Relaxed structures from a DFT study of these cases:
- C on O's site with added H near the interface of amorphous HfO2 on amorphous InGa3Zn2O8
- C on O's site near the interface of amorphous HfO2 on amorphous InGa3Zn2O8

They can include metastable forms and reference structures, such as a clean host or a free molecule. Learned potentials proposed many of the starting structures, and made any amorphous part.

A periodic cell (CGa30Hf40In10O159Zn20, charge +1, net moment 1 μB), relaxed in r2SCAN:
260
Lattice="11 0 0 0 11 0 0 0 25.96" pbc="T T T"
O 6.271 8.411 0.012
Ga 0.862 4.853 0.199
O 0.63 1.347 0.405
Ga 1.792 9.387 0.573
O 4.249 0.006 0.666
O 4.505 5.748 0.744
O 0.451 8.138 0.863
O 3.425 8.471 0.917
Zn 4.766 1.895 1.01
O 10.271 5.86 0.952
In 9.737 2.459 1.111
O 7.715 9.973 1.307
Zn 7.292 0.868 1.694
O 1.817 5.541 1.679
O 7.168 5.878 1.717
Zn 7.072 7.995 1.791
In 9.791 9.81 1.84
O 1.047 10.399 1.977
O 6.228 2.644 2.141
Zn 5.696 4.59 2.083
Ga 4.476 9.793 2.098
Ga 1.401 1.316 2.153
O 3.153 2.044 2.201
Ga 0.492 6.807 2.275
O 0.585 3.061 2.393
O 9.005 7.795 2.379
O 9.34 0.875 2.476
In 3.455 6.785 2.47
O 8.916 3.762 2.582
Ga 8.877 5.658 2.552
Zn 2.604 3.859 2.706
O 5.763 0.075 2.934
O 5.221 8.101 2.859
O 1.7 7.891 3.151
O 4.216 4.904 3.374
O 3.347 10.186 3.516
Zn 7.544 2.906 3.627
O 10.577 5.842 3.575
Zn 4.052 1.03 3.732
Ga 1.501 9.69 3.758
Ga 0.118 4.1 3.879
O 10.271 9.675 4.019
O 1.15 0.8 4.097
O 8.161 6.081 4.32
Ga 6.744 10.676 4.415
In 10.062 0.827 4.52
In 9.052 7.972 4.544
O 1.853 4.293 4.581
Ga 5.439 7.913 4.713
O 7.088 8.922 4.71
O 3.445 6.91 4.849
O 7.991 1.025 4.907
O 10.208 3.023 5.065
O 6.599 3.601 5.109
Ga 3.436 5.068 5.146
O 3.652 2.055 5.253
Ga 7.193 5.236 5.581
O 1.558 9.302 5.603
O 5.847 6.46 5.726
O 5.78 0.329 5.848
In 1.852 1.418 6.014
Ga 2.728 8.031 6.093
Zn 5.034 2.978 6.15
O 4.526 8.736 6.305
O 9.725 7.918 6.523
O 10.814 0.411 6.608
Ga 7.342 1.168 6.702
Zn 10.966 9.376 6.701
Ga 10.361 3.509 6.827
O 4 4.569 6.846
Ga 4.64 10.469 6.984
O 2.928 0.063 7.335
O 1.035 2.856 7.305
O 7.9 5.244 7.31
Zn 5.597 7.274 7.419
O 10.462 5.229 7.458
O 6.263 2.388 7.556
O 9.043 2.415 7.595
Ga 9.032 6.702 7.732
O 2.049 7.373 7.677
O 8.254 10.843 7.688
Zn 1.129 5.705 8.042
O 7.352 7.752 8.146
Ga 9.829 0.737 8.184
O 5.7 10.556 8.454
In 7.616 3.658 8.693
Ga 7.327 9.527 8.719
O 0.335 9.747 8.68
Ga 4.154 4.643 8.771
Ga 2.114 10.336 8.83
O 4.509 6.695 8.891
Zn 1.706 2.627 9.018
Zn 5.396 1.554 9.139
O 3.703 2.837 9.118
Ga 2.804 7.388 9.445
O 9.803 7.014 9.507
O 5.906 4.614 9.579
O 2.379 5.411 9.552
O 3.36 9.203 9.584
O 1.875 0.761 9.928
O 9.885 1.066 10.027
O 7.123 2.064 10.089
Ga 10.596 8.707 10.063
O 8.797 9.528 10.084
In 6.199 6.637 10.24
O 6.271 8.952 10.285
O 8.736 4.235 10.494
O 1.284 7.75 10.585
Ga 4.741 9.932 10.656
O 4.786 0.732 10.76
O 1.116 3.108 10.787
Ga 9.53 5.826 10.886
Ga 8.278 0.961 10.984
Zn 0.438 0.402 11.111
In 3.231 1.967 11.195
Ga 1.852 4.796 11.351
Ga 7.678 9.085 11.548
Zn 7.191 3.464 11.58
O 3.501 3.965 11.69
O 0.017 5.244 11.751
O 4.724 6.666 11.828
O 0.022 9.54 11.815
C 7.548 7.156 11.943
In 10.306 3.079 12.092
O 7.551 10.768 12.246
O 8.555 6.455 12.403
O 4.729 9.422 12.411
O 8.369 2.099 12.5
Ga 4.659 5.017 12.54
Ga 1.21 7.989 12.46
O 0.001 1.211 12.824
O 2.117 6.235 12.83
O 2.817 0.849 12.908
O 6.209 4.157 12.988
Zn 5.72 7.889 13.038
O 1.309 3.601 13.428
Zn 10.387 10.363 13.45
O 10.786 7.4 13.538
Zn 3.564 10.182 13.624
O 9.769 4.118 13.88
Hf 0.348 5.414 13.917
O 2.237 8.607 13.957
Hf 7.402 0.839 14.122
Hf 1.601 1.81 14.15
O 4.287 5.195 14.402
O 5.739 2.026 14.741
Hf 3.238 6.915 14.681
O 8.916 10.648 14.683
Zn 9.476 7.585 14.868
O 5.065 7.874 14.856
O 0.532 10.716 15.034
Hf 5.747 4.014 15.076
O 6.143 10.598 15.265
O 8.481 2.101 15.367
O 1.738 5.67 15.402
O 3.063 2.387 15.518
O 3.315 10.559 15.511
O 7.35 5.034 15.636
O 10.153 5.871 15.675
O 0.444 2.085 15.819
Hf 9.148 4.046 15.844
O 8.06 8.041 15.979
Hf 9.946 0.79 16.11
Hf 4.614 0.957 16.144
Hf 1.629 9.443 16.15
Hf 6.188 8.835 16.395
O 2.806 7.709 16.56
O -0.001 8.07 16.641
O 5.415 3.923 17.066
O 10.996 4.065 17.075
Hf 0.729 6.156 17.12
Hf 1.85 2.944 17.174
O 5.538 7.147 17.515
O 10.098 10.345 17.51
O 5.976 1.179 17.621
O 8.458 4.22 17.758
Hf 6.852 5.543 17.84
Hf 9.135 8.475 17.773
O 3.514 1.831 17.906
O 9.55 1.8 17.883
O 7.468 9.61 17.921
O 4.929 9.689 17.858
O 2.11 10.121 17.881
O 2.212 4.79 18.029
Hf 3.735 8.032 18.433
O 1.062 1.772 18.611
O 8.258 6.811 18.631
Hf 5.284 2.797 18.837
Hf 10.086 3.611 18.927
O 10.77 5.728 18.919
O 1.688 7.469 18.939
Hf 6.424 10.914 19.227
Hf 10.1 0.399 19.263
Hf 2.686 0.477 19.345
O 6.118 4.699 19.475
O 10.167 8.403 19.53
O 3.878 6.414 19.669
O 6.932 2.05 19.811
Hf 1.809 5.586 19.94
O 4.644 0.904 19.994
O 3.274 9.382 20.065
O 8.379 10.768 20.093
O 0.796 10.749 20.193
O 0.751 3.883 20.348
O 8.886 4.506 20.294
O 9.878 2.053 20.471
O 4.182 3.421 20.45
Hf 9.482 6.478 20.464
Hf 1.001 8.739 20.498
O 6.142 9.726 20.921
O 2.372 1.576 21.149
Hf 4.755 5.301 21.216
Hf 7.606 3.247 21.288
O 0.433 6.773 21.259
O 8.056 7.666 21.298
Hf 0.57 2.267 21.553
O 2.68 5.588 21.76
Hf 8.11 9.613 21.802
Hf 4.379 9.033 21.877
O 10.268 9.443 21.924
Hf 4.21 2.001 22.031
O 6.654 4.895 22.012
O 5.295 7.169 22.021
O 2.295 8.428 22.137
O 6.226 2.136 22.509
O 9.162 5.739 22.496
O 4.238 10.953 22.527
O 8.708 2.807 22.929
O 4.249 3.968 22.922
Hf 7.242 6.678 22.96
O 0.492 3.466 23.138
Hf 1.638 6.758 23.092
O 0.426 0.929 23.244
O 7.173 8.714 23.468
O 8.664 10.757 23.468
Hf 10.658 10.141 23.732
Hf 9.672 4.36 23.861
O 3.171 1.71 24.02
O 0.354 8.204 23.974
O 4.263 8.915 24.02
Hf 7.099 2.214 24.415
O 3.1 6.357 24.418
O 0.312 5.789 24.515
O 5.791 5.971 24.479
Hf 3.921 10.855 24.568
O 6.071 0.317 24.706
Hf 1.274 2.169 24.688
Hf 4.142 4.484 24.81
O 8.45 6.646 24.752
O 8.024 3.962 25.03
O 1.911 10.312 24.965
Hf 7.496 9.951 25.137
O 5.422 3.006 25.417
Hf 10.19 7.361 25.391
Hf 4.628 7.459 25.375
O 10.669 3.502 25.533
O 2.329 3.819 25.492
O 9.591 9.421 25.475
Zn 7.214 5.505 25.819
O 8.218 1.317 25.886

A periodic cell (CGa30Hf40In10O159Zn20, charge +1, net moment 1 μB), relaxed in r2SCAN:
260
Lattice="11 0 0 0 11 0 0 0 25.96" pbc="T T T"
O 6.333 8.386 0.004
Ga 0.889 4.841 0.206
O 0.629 1.305 0.354
Ga 1.835 9.338 0.558
O 4.304 10.981 0.649
O 4.535 5.735 0.724
O 0.602 7.999 0.785
O 10.292 5.827 0.946
O 3.483 8.457 0.907
Zn 4.781 1.882 0.994
In 9.723 2.445 1.078
O 7.715 9.955 1.337
Zn 7.29 0.853 1.726
O 1.85 5.501 1.689
O 7.191 5.87 1.726
Zn 7.103 7.973 1.799
In 9.793 9.825 1.847
O 1.028 10.348 1.929
Ga 1.393 1.286 2.112
O 6.244 2.615 2.132
Zn 5.738 4.567 2.128
Ga 4.517 9.773 2.091
O 3.153 2.012 2.156
Ga 0.518 6.771 2.272
O 9.067 7.782 2.347
O 0.583 3.026 2.35
O 9.339 0.877 2.471
In 3.475 6.77 2.46
O 8.917 3.736 2.555
Ga 8.902 5.624 2.554
Zn 2.631 3.824 2.68
O 5.247 8.079 2.855
O 5.774 0.057 2.973
O 1.709 7.871 3.147
O 4.228 4.894 3.357
O 3.343 10.169 3.465
Zn 7.589 2.859 3.633
O 10.601 5.799 3.561
Zn 4.05 1.007 3.695
Ga 1.506 9.675 3.733
Ga 0.142 4.056 3.854
O 10.289 9.667 4.004
O 1.164 0.77 4.052
O 8.191 6.066 4.318
In 10.078 0.812 4.518
O 1.877 4.231 4.54
In 9.072 7.962 4.517
Ga 6.759 10.677 4.464
Ga 5.47 7.9 4.705
O 7.116 8.913 4.69
O 3.452 6.892 4.847
O 8.009 1.032 4.92
O 10.209 2.983 5.023
O 6.578 3.62 5.028
Ga 3.424 5.051 5.124
O 3.674 2.007 5.227
Ga 7.219 5.207 5.583
O 1.595 9.324 5.583
O 5.895 6.459 5.72
O 5.855 0.292 5.938
In 1.88 1.351 5.99
Zn 5.057 2.953 6.098
Ga 2.739 8.028 6.082
O 4.547 8.719 6.283
O 9.737 7.926 6.487
O 10.819 0.385 6.582
Zn 10.993 9.37 6.678
Ga 7.433 1.194 6.757
Ga 10.383 3.459 6.789
O 4.031 4.559 6.793
Ga 4.691 10.423 7.024
O 2.994 0.069 7.346
O 1.03 2.763 7.275
O 7.932 5.173 7.312
O 10.512 5.21 7.268
Zn 5.638 7.269 7.402
O 6.275 2.413 7.503
O 9.069 2.37 7.59
Ga 9.093 6.629 7.64
O 2.027 7.453 7.683
O 8.306 10.794 7.708
Ga 9.881 0.699 8.222
Zn 0.933 5.902 8.214
O 7.406 7.666 8.173
O 5.724 10.381 8.528
Ga 4.167 4.685 8.688
Ga 7.411 9.45 8.705
O 0.371 9.818 8.654
In 7.647 3.636 8.806
Ga 2.155 10.388 8.841
O 4.539 6.732 8.874
Zn 1.695 2.682 8.988
Zn 5.427 1.594 9.074
O 3.69 2.903 9.088
O 10.131 6.899 9.283
Ga 2.851 7.441 9.406
O 5.891 4.618 9.484
O 2.38 5.496 9.535
O 3.398 9.237 9.571
O 7.211 1.877 9.823
O 1.897 0.814 9.93
Ga 10.71 8.678 9.987
O 8.913 9.313 10.031
O 9.929 1.039 10.084
In 6.272 6.577 10.194
O 6.393 8.872 10.383
Ga 4.857 9.961 10.539
O 8.873 4.199 10.567
O 1.346 7.83 10.586
O 4.812 0.764 10.667
O 1.183 3.193 10.769
Ga 9.564 5.945 10.837
Ga 8.278 1.151 11.005
In 3.308 2.066 11.099
Zn 0.506 0.426 11.158
Ga 1.894 4.923 11.313
Ga 7.839 9.176 11.511
O 0.062 5.335 11.698
C 7.934 6.638 11.658
O 3.479 4.034 11.77
O 4.899 6.627 11.839
O 0.029 9.59 11.807
In 10.439 3.087 12.036
O 7.669 10.821 12.22
O 4.699 9.517 12.337
Zn 7.823 4.169 12.368
O 8.395 2.183 12.543
Ga 4.786 4.98 12.545
Ga 1.174 8.087 12.46
O 7.731 7.662 12.597
O 2.082 6.342 12.814
O 2.917 1.045 12.85
O 0.119 1.242 12.913
Zn 5.599 7.99 13.014
O 6.143 3.948 13.181
Zn 10.323 10.45 13.414
O 1.097 3.671 13.497
O 10.676 7.475 13.454
Zn 3.499 10.302 13.509
O 9.441 4.388 13.634
Hf 0.22 5.513 13.84
O 2.23 8.698 13.944
Hf 7.41 0.961 14.083
Hf 1.816 1.974 14.191
O 4.211 5.256 14.339
Hf 3.158 6.926 14.626
O 8.82 10.732 14.674
O 5.012 7.867 14.834
O 5.725 1.897 14.936
Zn 9.665 7.836 15.01
O 0.224 10.389 15.125
Hf 5.301 3.838 15.229
O 6.162 10.485 15.195
O 8.578 2.183 15.313
O 1.629 5.744 15.31
O 3.016 10.928 15.334
O 3.173 2.873 15.481
O 10.071 5.879 15.624
Hf 8.894 4.184 15.736
O 7.042 4.944 15.671
O 0.717 1.793 15.881
O 8.099 8.066 16.032
Hf 9.957 0.788 16.094
Hf 1.646 9.476 16.114
Hf 4.743 0.573 16.282
Hf 6.186 8.728 16.311
O 2.721 7.696 16.533
O 10.939 8.062 16.692
O 0.005 3.999 16.959
Hf 0.669 6.136 17.063
Hf 1.896 2.958 17.197
O 5.287 3.956 17.225
O 4.684 9.725 17.342
O 5.498 7.162 17.544
O 9.905 10.372 17.554
O 6.044 1.119 17.725
O 8.444 4.269 17.686
O 3.526 1.748 17.866
O 9.59 1.825 17.864
Hf 6.77 5.518 17.868
Hf 9.02 8.501 17.868
O 2.067 10.149 17.872
O 2.182 4.832 17.989
O 7.271 9.536 18.059
Hf 3.683 8.034 18.392
O 1.073 1.784 18.677
O 8.188 6.79 18.668
Hf 10.1 3.62 18.847
Hf 5.281 2.754 18.892
O 10.75 5.726 18.864
O 1.689 7.511 18.974
Hf 10.197 0.457 19.249
Hf 6.581 0.005 19.398
Hf 2.71 0.468 19.356
O 6.132 4.666 19.537
O 3.87 6.395 19.636
O 10.129 8.367 19.57
O 6.998 2.067 19.854
Hf 1.815 5.616 19.917
O 4.692 0.914 20.024
O 3.495 9.404 19.969
O 8.873 4.479 20.212
O 0.847 10.709 20.188
O 8.5 10.782 20.155
O 0.755 3.915 20.306
Hf 9.469 6.43 20.443
O 9.898 2.08 20.473
O 4.16 3.412 20.456
Hf 0.921 8.716 20.536
O 6.246 9.785 21.036
O 2.386 1.578 21.15
Hf 4.758 5.297 21.212
Hf 7.655 3.279 21.324
O 0.422 6.736 21.264
O 8.102 7.656 21.323
Hf 0.594 2.325 21.538
O 2.689 5.58 21.74
Hf 4.427 9.03 21.853
Hf 8.21 9.592 21.866
O 6.649 4.883 22.04
O 5.34 7.17 21.997
O 10.35 9.433 21.963
Hf 4.216 2.001 22.056
O 2.338 8.408 22.063
O 9.151 5.647 22.427
O 6.237 2.133 22.507
O 4.221 10.941 22.514
O 4.256 3.973 22.924
O 8.708 2.818 22.982
Hf 7.283 6.65 22.956
O 0.489 3.489 23.135
Hf 1.674 6.745 23.085
O 0.471 0.935 23.223
O 7.315 8.666 23.532
O 8.753 10.744 23.515
Hf 10.749 10.148 23.784
Hf 9.655 4.396 23.925
O 3.192 1.698 24.029
O 0.384 8.184 23.963
O 4.317 8.899 23.999
Hf 7.111 2.181 24.417
O 3.146 6.359 24.394
O 0.353 5.777 24.509
O 5.843 5.96 24.478
Hf 3.945 10.833 24.555
O 6.091 0.279 24.658
Hf 1.285 2.185 24.667
O 8.558 6.444 24.705
Hf 4.168 4.481 24.821
O 1.93 10.261 24.941
O 8.063 3.869 25.146
Hf 7.545 9.97 25.174
O 5.436 2.982 25.4
Hf 10.232 7.343 25.396
Hf 4.682 7.45 25.369
O 10.704 3.488 25.532
O 2.356 3.817 25.486
O 9.655 9.392 25.532
Zn 7.228 5.452 25.836
O 8.213 1.219 25.875

A periodic cell (CGa30Hf40In10O159Zn20, charge +2), relaxed in r2SCAN:
260
Lattice="11 0 0 0 11 0 0 0 25.96" pbc="T T T"
Ga 0.869 4.841 0.202
O 0.632 1.328 0.374
Ga 1.815 9.354 0.547
O 4.522 5.734 0.727
O 4.296 10.986 0.658
O 0.534 8.055 0.826
O 3.454 8.454 0.906
Zn 4.77 1.887 0.98
O 10.272 5.83 0.955
In 9.732 2.433 1.079
O 7.697 9.958 1.318
Zn 7.279 0.842 1.714
O 1.832 5.511 1.686
O 7.187 5.861 1.702
Zn 7.091 7.965 1.768
In 9.792 9.808 1.822
O 1.04 10.364 1.936
Ga 1.404 1.294 2.122
O 6.215 2.616 2.136
Zn 5.713 4.573 2.067
Ga 4.511 9.77 2.086
O 3.16 2.024 2.175
Ga 0.505 6.779 2.277
O 9.042 7.79 2.336
O 0.595 3.035 2.371
In 3.465 6.77 2.439
O 9.348 0.85 2.457
Ga 8.902 5.597 2.514
O 8.897 3.712 2.55
Zn 2.635 3.839 2.693
O 5.241 8.072 2.841
O 5.775 0.05 2.999
O 1.705 7.856 3.177
O 4.243 4.907 3.372
O 3.353 10.156 3.473
Zn 7.549 2.843 3.609
O 10.587 5.798 3.565
Zn 4.053 1.006 3.689
Ga 1.515 9.669 3.721
Ga 0.167 4.069 3.87
O 10.309 9.636 4.014
O 1.175 0.753 4.063
O 8.174 6.047 4.274
In 10.082 0.8 4.478
In 9.056 7.944 4.488
Ga 6.74 10.638 4.487
O 1.896 4.272 4.565
Ga 5.446 7.862 4.686
O 7.093 8.873 4.725
O 8.005 0.993 4.901
O 3.477 6.918 4.869
O 10.235 2.961 5.011
O 6.62 3.513 5.12
Ga 3.458 5.066 5.142
O 3.683 1.939 5.272
Ga 7.215 5.166 5.513
O 1.659 9.388 5.608
O 5.879 6.398 5.683
O 5.892 0.226 6.026
In 1.92 1.183 6.024
Zn 5.04 2.903 6.15
Ga 2.762 8.049 6.106
O 4.585 8.687 6.348
O 10.796 0.337 6.548
O 9.709 7.913 6.486
Zn 0.007 9.336 6.622
Ga 7.443 1.192 6.716
Ga 10.459 3.38 6.77
O 4.046 4.527 6.831
O 7.956 5.173 7.23
Ga 4.795 10.349 7.163
O 1.059 2.627 7.308
O 10.562 5.134 7.257
Zn 5.644 7.218 7.355
O 3.118 0.041 7.458
O 6.276 2.344 7.591
O 9.063 2.348 7.552
Ga 9.173 6.543 7.593
O 2.033 7.412 7.684
O 8.273 10.793 7.702
Ga 9.879 0.657 8.162
Zn 0.986 5.815 8.205
O 7.382 7.56 8.267
O 0.5 9.793 8.595
In 7.681 3.656 8.662
Ga 4.167 4.676 8.734
Ga 7.526 9.373 8.723
O 5.804 10.174 8.71
O 4.521 6.676 8.835
Ga 2.267 10.337 8.93
Zn 1.742 2.614 9.024
Zn 5.399 1.684 9.203
O 3.736 2.901 9.192
O 10.132 6.851 9.242
Ga 2.849 7.402 9.408
O 5.973 4.659 9.557
O 2.377 5.462 9.571
O 3.478 9.156 9.68
Ga 10.774 8.603 9.811
O 9.057 9.38 9.867
O 1.936 0.767 9.989
O 9.879 1.031 9.995
O 7.145 2.137 10.089
In 6.259 6.667 10.096
O 8.727 4.351 10.484
O 1.323 7.809 10.552
O 6.646 8.688 10.623
Ga 5.014 9.874 10.625
O 4.818 0.705 10.72
O 1.107 3.12 10.766
Ga 9.476 6.022 10.876
Ga 8.295 1.044 10.986
Zn 0.437 0.408 11.088
In 3.269 1.97 11.252
Ga 1.804 4.804 11.327
Ga 8.303 9.071 11.549
Zn 7.219 3.557 11.561
O 10.98 5.271 11.692
O 3.454 4.015 11.755
O 5.094 6.627 11.821
O 0.05 9.583 11.864
In 10.259 3.166 12.062
O 7.731 10.713 12.157
C 8.964 7.43 12.383
Ga 1.121 8.075 12.414
O 4.771 9.444 12.405
O 8.318 2.144 12.504
Ga 4.691 5.031 12.542
O 10.927 1.259 12.754
O 2.012 6.371 12.819
O 2.759 0.905 12.957
O 6.196 4.106 12.988
Zn 5.825 7.963 13.08
O 7.836 7.113 13.163
O 10.18 7.347 13.152
O 1.174 3.678 13.429
Zn 10.369 10.436 13.47
Zn 3.55 10.205 13.592
O 9.612 4.261 13.817
Hf 0.256 5.476 13.869
O 2.034 8.63 14.004
Hf 7.333 0.843 14.096
Hf 1.44 1.839 14.146
O 4.292 5.253 14.391
O 5.615 2.034 14.72
Hf 3.193 6.971 14.697
O 8.871 10.669 14.662
Zn 8.454 6.61 14.902
O 5.02 7.923 14.853
Hf 5.769 4.034 15.059
O 0.552 10.919 15.081
O 6.116 10.619 15.252
O 8.305 2.088 15.37
O 1.673 5.723 15.351
O 3.329 10.501 15.496
O 0.014 2.348 15.595
O 2.85 2.319 15.557
O 7.392 5.055 15.575
O 10.136 5.852 15.653
Hf 9.329 3.867 15.875
Hf 9.837 0.795 16.1
Hf 4.561 0.963 16.144
O 7.917 7.93 16.143
Hf 1.561 9.494 16.176
Hf 6.139 8.872 16.448
O 2.752 7.731 16.563
O 0.017 8.099 16.68
O 5.434 3.948 17.029
O 0.046 4.109 17.14
Hf 0.74 6.227 17.119
Hf 1.839 3.01 17.217
O 5.481 7.168 17.527
O 10.162 10.369 17.487
O 5.934 1.193 17.604
O 8.491 4.281 17.673
Hf 9.145 8.496 17.729
Hf 6.869 5.608 17.833
O 9.493 1.847 17.854
O 3.508 1.902 17.927
O 4.934 9.711 17.926
O 7.505 9.722 17.872
O 2.157 10.132 17.882
O 2.26 4.844 18.021
O 1.021 1.735 18.509
Hf 3.699 8.066 18.452
O 8.255 6.852 18.656
Hf 5.29 2.836 18.815
Hf 10.061 3.654 18.947
O 10.768 5.768 18.914
O 1.671 7.501 18.947
Hf 10.103 0.43 19.237
Hf 6.436 10.952 19.234
Hf 2.696 0.493 19.35
O 6.103 4.757 19.432
O 10.152 8.439 19.523
O 3.856 6.468 19.701
O 6.939 2.085 19.785
Hf 1.802 5.62 19.946
O 4.648 0.93 19.998
O 3.254 9.422 20.081
O 8.396 10.803 20.104
O 0.788 10.788 20.18
O 0.76 3.883 20.295
O 8.841 4.541 20.255
O 4.207 3.445 20.442
O 9.877 2.087 20.452
Hf 9.478 6.514 20.451
Hf 0.976 8.772 20.52
O 6.157 9.755 20.93
O 2.366 1.622 21.118
Hf 4.752 5.322 21.215
Hf 7.61 3.255 21.295
O 0.432 6.791 21.258
O 8.06 7.692 21.299
Hf 0.56 2.289 21.556
O 2.667 5.58 21.762
Hf 8.125 9.633 21.807
Hf 4.38 9.045 21.871
O 10.294 9.46 21.926
Hf 4.215 2.015 22.016
O 6.652 4.902 21.993
O 5.31 7.185 22.024
O 2.296 8.432 22.143
O 6.233 2.138 22.493
O 9.165 5.729 22.454
O 4.221 10.964 22.513
O 8.712 2.825 22.93
O 4.255 3.976 22.91
Hf 7.258 6.683 22.946
O 0.485 3.49 23.126
Hf 1.64 6.76 23.094
O 0.444 0.935 23.226
O 7.23 8.706 23.486
O 8.693 10.764 23.482
Hf 10.681 10.148 23.744
Hf 9.655 4.397 23.881
O 3.175 1.719 24.014
O 0.336 8.198 23.967
O 4.29 8.924 24.008
Hf 7.109 2.196 24.405
O 3.115 6.361 24.407
O 0.324 5.788 24.523
O 5.808 5.962 24.462
Hf 3.929 10.862 24.555
O 6.074 0.307 24.67
Hf 1.276 2.184 24.671
O 8.498 6.542 24.722
Hf 4.149 4.48 24.802
O 1.925 10.291 24.946
O 8.039 3.916 25.069
Hf 7.508 9.965 25.148
O 5.43 2.996 25.399
Hf 10.197 7.355 25.4
Hf 4.651 7.457 25.351
O 10.678 3.494 25.521
O 2.337 3.819 25.486
O 9.611 9.411 25.505
Zn 7.207 5.474 25.806
O 8.206 1.265 25.879
O 6.303 8.389 25.952
